Simulation summary

At the PBE0-D3(BJ) level, gaseous Cu(dmp) (dmp: 3-dimethylaminopropyl) shows a R(Cu-C), central atom-ligand of 1.921 Å, a R(Cu-N), central atom-ligand of 2.207 Å, an IAO charge on the central Cu of 0.41 e and a QTAIM atomic charge q(Cu) at the central atom of 0.30 e.